First-principles data

The DFT code (rVV10) predicts that CAN-SiO₂ (480 K, 6 bar) (SF₆ only) has an isosteric heat of adsorption (Q_st) of 63.3 kJ mol⁻¹ and an activation barrier for intracrystalline diffusion of 0.787 RT.